{"compound": "NaInTe₂", "space_group": "I4/mcm, no. 140", "method": "HSE06+D3", "magnetic moment [μ_B/atom]": 0.00}
{"compound": "Ba24TiNb15O64", "space_group": "R3m", "method": "r2SCAN meta-GGA", "enthalpy of formation [eV atom⁻¹]": -3.14}
{"compound": "olivine Mg₂SiO₄", "system": "Si_Mg", "method": "the study of a defect (r²SCAN, against HSE06's band edges)", "defect formation energy (DFE) with E_F at the center of the band gap, under defect-favoring growth conditions [eV]": 1.46}
{"compound": "ZnAlSbTe", "space_group": "Pmn2₁, no. 31", "method": "r²SCAN+rVV10", "enthalpy of formation [eV atom⁻¹]": -0.37}
{"compound": "PrTeI", "space_group": "Pmmn, no. 59", "system": "Alᵢ", "method": "r²SCAN+rVV10, against HSE06's band edges", "remark": "4f levels left out", "donor ionization energy ΔE_D from the conduction band edge [eV]": 0.08, "ionization energy of the deepest defect level, measured from the nearer band edge [eV]": 1.03}
{"compound": "Co2Ni13", "space_group": "P-1", "method": "DFT (PBEsol)", "volume [A^3/atom]": 10.4}
{"compound": "CaY2Se4", "space_group": "P2/m", "system": "(111) surface", "method": "r2SCAN meta-GGA", "γ_surf [J/m^2]": 0.44}
{"compound": "Tl₂Ag₂GeTe₄", "space_group": "Ibam, no. 72", "system": "(001) slab", "method": "r2SCAN meta-GGA", "γ_surf [J/m^2]": 0.16}
{"compound": "SrCa₃La₂Sb₂O₁₂", "space_group": "P1, no. 1", "method": "G₀W₀@r²SCAN", "theoretical QP gap at the G0W0 level [eV]": 6.66}
{"compound": "ZnSnSbP", "space_group": "I212121", "method": "G0W0 with spin-orbit coupling", "theoretical energy band gap [eV]": 0.32}
{"compound": "NaTl₇Ti₈W₈O₄₀F₈", "space_group": "Cm, no. 8", "system": "(010) slab", "method": "r2SCAN meta-GGA", "remark": "perhaps lowered by a distortion", "γ_surf [J/m^2]": 0.73}
{"compound": "β-Y₂Si₂O₇", "method": "r²SCAN0", "magnetic moment [μ_B/atom]": 0.00}